Calculated properties

## wurtzite ZnO with 50% Mg on the cation sublattice, (0001) film, +3% epitaxial strain, one Zn₂₄Mg₂₄O₄₈ SQS supercell, single-domain state
LDA results
remark: not checked against measurements
piezoelectric constant e33: 2.63 C/m²
piezoelectric constant e31: -0.66 C/m²
piezoelectric constant e15: -0.33 C/m²
piezoelectric constant e31,f of a clamped film: -4.18 C/m²

## Ru(C6H6)(chd) adsorbed on Ru(0001) precovered with 5.0 O per nm², 1.59 nm² cell, chd: 1,3-cyclohexadiene
rev-vdW-DF2 results
shortest bond from adsorbate C to surface Ru: 2.30 Å
longest Ru-C bond length within the adsorbate: 2.30 Å
longest C-C bond length within the adsorbate: 1.54 Å

## isolated neutral Y–Zr diatomic system, state: lowest found, energy reference: free atoms
scalar-relativistic PBE0 results
remark: not checked against measurements
interaction energy (0.3 Å apart): 9651.9 eV
interaction energy (0.35 Å apart): 6456.6 eV
interaction energy (0.4 Å apart): 4552.4 eV
interaction energy (0.45 Å apart): 3295.7 eV
interaction energy (0.5 Å apart): 2351.7 eV
interaction energy (0.6 Å apart): 1287.3 eV

## gas-phase dissociative ionization e⁻ + PH2Et → PH2 + C2H5⁺ + 2 e⁻
CCSD(T)//ωB97X-D3(BJ) results
remark: not checked against measurements
thermochemical threshold energy at 0 K: 11.01 eV

## a vacancy of As beside a vacancy of As in free-standing monolayer arsenene (buckled honeycomb)
r²SCAN+rVV10 results
most stable charge with Fermi level in mid gap: 0.00 e

## O vacancy holding one H in amorphous Ga-Zn oxide (Ga:Zn = 1:1), defect charge -1, H bridging Ga and Zn at 1.59 and 2.18 Å respectively, H to nearest O 2.81 Å
r²SCAN results
remark: a learned potential made the glass; this method's wavenumbers just missed their lab check
highest harmonic wavenumber of H: 1740 cm-1
Bader charge of H: -0.43 e

## OH-covered a-InGaZnO₄ with 6.9 OH nm⁻², reaction O-SnBr3* + H2O → O-SnBr2(OH)* + HBr (co-reactant's ligand exchange; following O-H* + SnBr4 → O-SnBr3* + HBr; the grafted Sn is bonded to two O of the surface), surface supercell of 1.16 nm²
HSE06-D3(BJ)//r²SCAN+rVV10 results
remark: r2SCAN+rVV10 missed its lab check on barriers; a lower path may exist; one patch of a glass that a learned potential made; the barrier may be largely the molecule's release from another site; the saddle may be that of another motion
activation barrier (from the adsorbed state): 1.77 eV
transition-state energy (relative to the separated reactants): 0.82 eV
reverse barrier (from an intermediate): 0.37 eV
overall barrier (largest rise from any state to a later one, desorption included): 2.17 eV

## amorphous InZnO_x (In/Zn = 5/1), In atom (bonded to 6 O at 2.12 to 2.39 Å), defect-free, melt-quenched sample 2
r²SCAN with semicore states results
remark: such values missed their lab check, which had only other elements; a learned potential made the glass
quadrupole coupling C_Q of ¹¹⁵In: 242 MHz

## amorphous In-Ga-Zn-O (In:Ga:Zn = 1:1:4), Zn atom (bonded to 4 O; 3.90 Å from the defect) at an O vacancy (charge 0; the missing O was bonded to 2 In and 2 Zn; nearest metals In at 1.8 Å, In at 2.2 Å, Zn at 2.4 Å, Zn at 3.0 Å and Zn at 3.4 Å)
r²SCAN results
remark: such values missed their lab check; a learned potential made the glass; it may ionize in a larger cell
quadrupole coupling C_Q of ⁶⁷Zn: 19.1 MHz
field-gradient asymmetry η: 0.76

## atomic Si adsorbed on Si/Ti-terminated C54-TiSi2(131) (axes a < b < c)
r²SCAN+rVV10//rev-vdW-DF2 results
remark: the same calculation in rev-vdW-DF2 missed its lab check
formation energy (against SiH4(g) and H2(g)): -0.80 eV

## amorphous InZnO_x (In/Zn = 1/5), In atom (neighbours O at 2.11, 2.17, 2.23 and 2.30 Å; H at 1.74 Å; nearest metal Zn at 3.05 Å; 1.74 Å from the defect) at an O vacancy holding two H (charge 0; as two H on metals; the missing O was bonded to 3 In; nearest metals In at 2.0 Å, In at 2.3 Å, In at 2.8 Å, Zn at 3.5 Å and Zn at 3.6 Å)
LAK ΔSCF on r²SCAN geometries results
remark: not checked against measurements; a learned potential made the glass
core-level In 3d binding-energy shift (relative to its element's mean in the defect-free film): 0.15 eV

## Cl-loss channel forming GaCl(OH)⁻ in DEA to gaseous GaCl₂(OH)
CCSD(T)//ωB97X-D3(BJ) results
remark: not checked against measurements
thermochemical threshold energy at 0 K: 1.53 eV

## Mo(100) slab, initially bare, with N surface coverage of 1.3 atoms per square nanometre, cell area 0.79 nm²
r²SCAN+rVV10 results
remark: r2SCAN+rVV10's magnetism here may be an artefact; this method missed its lab check on level shifts
work function: 3.94 eV
change in work function from the unmodified surface: -0.21 eV

## amorphous SiO₂ film surface with an areal OH density of 4.1/nm², reaction MoOF4 → MoOF3* + F* at a full inhibitor layer of acetic acid (bound by AcOH + OH* → C2H3O2* + H2O; 3.4 per nm²), A = 1.45 nm², P = 10 Pa
transition-state theory on rev-vdW-DF2//r²SCAN+rVV10 results
remark: not checked against measurements; one patch of a glass that a learned potential made; the product can fall back, so it assumes a further step that takes 1 s; the slab has a lower form; with estimated vibrations
log10 of the net rate per site in s⁻¹, ignoring competing reactions (250 °C): -19.5
log10 of the net rate per site in s⁻¹, ignoring competing reactions (400 °C): -18.3
log10 of the net rate per site in s⁻¹, ignoring competing reactions (550 °C): -17.5

## AuI(g) + e⁻ → Au(g) + I⁻(g)
r²SCAN-D4//ωB97X-D3(BJ) results
remark: not checked against measurements
thermochemical threshold energy at 0 K: -0.56 eV

## zinc-blende AlP (F-43m), F on P's site, charge +2, F relaxed off the site, no free-carrier scattering, 1e20 defects/cm³
HSE06 (partly with r²SCAN force constants) + T-matrix and Boltzmann transport results
remark: the same calculation in r2SCAN missed its lab check on dopants that give free carriers; the defect's scattering is probably a little low
reduction of the lattice thermal conductivity at 300 K: 61 %
added thermal resistivity at 300 K: 15 m K/kW

## free-standing 1T-ZrS₂ monolayer with Te at the S site
rev-vdW-DF2 results
most stable charge with Fermi level in mid gap: 0.00 e

## the gas-phase ion-pair formation e⁻ + AsCl2Br → AsClBr⁺ + Cl⁻ + e⁻
r²SCAN-D4//ωB97X-D3(BJ) results
remark: not checked against measurements
thermochemical threshold energy at 0 K: 8.09 eV

## CH₂NH bound to the Si-terminated (210) face of TiSi (unit cell with b < c < a)
detailed balance with unit sticking on rev-vdW-DF2 results
remark: this method missed its lab check on binding energies
log10 of the desorption rate constant in s⁻¹ (200 °C): 0.5
log10 of the desorption rate constant in s⁻¹ (300 °C): 3.5
log10 of the desorption rate constant in s⁻¹ (400 °C): 5.6

## Si dangling bond (backed by two O and one Si) with added H near the interface of SiO2 on Si(111), z = 1.4 Å into amorphous SiO₂, with z = 0 at interface 1
HSE06 results
remark: one site in one model
net spin moment (charge state 0): 0.00 μB

## cubic cobalt monosilicide (P2₁3), freestanding (110) thin film (t = 1.24 nm), 24 layers of atoms, both sides ending in Si and cut 0.58 Å out from the next Co/Si plane
r²SCAN results
remark: this method missed its lab check on elements' work functions; magnetic here, unlike the bulk, perhaps spuriously
work function: 5.05 eV

## orthorhombic dinickel silicide (Pnma), r²SCAN meta-GGA geometry, axes labelled c, a, b from longest to shortest
PBEsol + Boltzmann transport with a constant relaxation time results
remark: the same calculation in r2SCAN missed its lab check on Hall coefficients for a constant mean free path; the mean Hall coefficient's sign depends on the scattering that is assumed
ordinary weak-field Hall coefficient at 295 K (negative if electron-like) (field along a): 0.609 ×10⁻¹⁰ m³/C
ordinary weak-field Hall coefficient at 295 K (negative if electron-like) (field along b): -2.31 ×10⁻¹⁰ m³/C
ordinary weak-field Hall coefficient at 295 K (negative if electron-like) (field along c): 2.85 ×10⁻¹⁰ m³/C
ordinary weak-field Hall coefficient at 295 K (negative if electron-like) (averaged over directions): 0.383 ×10⁻¹⁰ m³/C

## cubic niobium (Im-3m), Si in solid solution
PBEsol on r²SCAN geometries results
remark: the same calculation in r2SCAN missed its lab check on differences between solutes
equilibrium activation energy of diffusion by vacancies, from its most stable site: 3.30 eV

## polar dissociation of an isolated WCl₅(SH) molecule by electron impact to isomerized WCl₄(SH)⁺ and Cl⁻
r²SCAN-D4//ωB97X-D3(BJ) results
remark: not checked against measurements
thermochemical threshold energy at 0 K: 6.53 eV

## gas-phase dissociative ionization e⁻ + TeMe(CF3) → Te(CF3) + CH3⁺ + 2 e⁻
ωB97M-V//ωB97X-D3(BJ) results
remark: not checked against measurements
thermochemical threshold energy at 0 K: 12.06 eV

## grain-boundary Si in fcc Al, S11 (113)[1-10] symmetric tilt boundary, ground-state solute position, one solute per 0.93 nm² of boundary
r²SCAN results
shortest Si-Al distance from the solute: 2.62 Å
Bader charge of the Si solute: -1.78 e
Voronoi volume of the Si solute: 16.0 Å³

## second transition state in the aqueous oxidation of the Si-Sn bond of Si(OH)3-SnH3 (a cluster model of SiGeSn) by peracetic acid, 3 further explicit waters, etchant at 1 mol/L, multistep oxidation; at this point: Si-Sn breaks and H transfer
ωB97M-V/SMD//B3LYP-D4 results
Si-Sn Wiberg bond order (bond to the leaving group): 0.37
intrinsic atomic orbital charge on the central Si: 1.79 e
intrinsic atomic orbital charge on the leaving Sn: -0.08 e

## HfZrO4 (Pc), vacancy of Hf, polar orthorhombic phase, Hf and Zr in alternate (001) planes, charge -2
r²SCAN results
Bader charge of O (one atom 1.7 Å from the defect's centre): -0.63 e
Bader charge of O (one atom 2.1 Å from the defect's centre): -0.77 e
Bader charge of O (one atom 2.3 Å from the defect's centre): -1.25 e
Bader charge of O (mean over 2 atoms 2.4 Å from the defect's centre): -1.28 e
Bader charge of O (mean over 2 atoms 2.5 Å from the defect's centre): -1.25 e
Bader charge of O (one atom 3.3 Å from the defect's centre): -1.32 e

## amorphous In-Ga-Zn-O (In:Ga:Zn = 1:1:2), O atom (bonded to 2 Ga and 1 Zn; 3.21 Å from the defect) at an O vacancy (charge +2; the missing O was bonded to 2 In and 2 Zn; nearest metals Zn at 1.7 Å, In at 2.6 Å, Ga at 3.0 Å, Zn at 3.1 Å and Zn at 3.2 Å)
r²SCAN results
remark: such values missed their lab check; a learned potential made the glass; includes a lasting rearrangement of the glass
quadrupole coupling C_Q of ¹⁷O: 4.77 MHz
field-gradient asymmetry η: 0.46

## adsorbed TaNI₄ on ε-TaN(10-11) (N termination)
rev-vdW-DF2 results
net Bader charge on the adsorbate: -1.40 e
work function change on adsorption (one adsorbate per 1.12 nm²): 0.86 eV
highest harmonic wavenumber of the adsorbate: 733 cm-1

## HfMo2 (P63/mmc), r2SCAN structure
LAK + Boltzmann transport with a constant mean free path results
remark: the same calculation in r2SCAN missed its lab check
ordinary weak-field Hall coefficient at 295 K (negative if electron-like) (field along a): -2.51 ×10⁻¹⁰ m³/C
ordinary weak-field Hall coefficient at 295 K (negative if electron-like) (field along c): 5.67 ×10⁻¹⁰ m³/C
ordinary weak-field Hall coefficient at 295 K (negative if electron-like) (averaged over directions): 0.215 ×10⁻¹⁰ m³/C

## H-terminated Si(110), reaction H* + H* → H2(g) (recombinative desorption) at two top atoms that surface each other across a trough (Si-H and Ge-H), surface supercell of 1.25 nm²
r²SCAN+rVV10 results
remark: not checked against measurements
reaction energy (to the separated products): 2.01 eV
reaction energy (to the adsorbed products, before desorption): 1.99 eV
desorption energy of the gaseous product: 0.02 eV